DFT results

- AlSb/amorphous HfO2 gate stack: r2SCAN meta-GGA (remark: a learned potential made the glass) work function of the separated electrode 4.188 eV, unrelaxed interfacial separation energy per unit area 1.835 J m⁻²
- largely disordered V3La/amorphous ZrO2 gate stack, interfacial oxygen 2 nm⁻²: r2SCAN meta-GGA (remark: a learned potential made the glass) work function of the separated electrode 2.838 eV, unrelaxed interfacial separation energy per unit area 4.121 J m⁻²
- Cr3W on amorphous HfO2: r2SCAN meta-GGA (remark: a learned potential made the glass) work function of the separated electrode 4.116 eV, unrelaxed interfacial separation energy per unit area 3.177 J m⁻²
- crystalline AuRu/amorphous ZrO2 gate stack: r2SCAN meta-GGA (remark: a learned potential made the glass) work function of the separated electrode 5.071 eV, unrelaxed interfacial separation energy per unit area 1.274 J m⁻²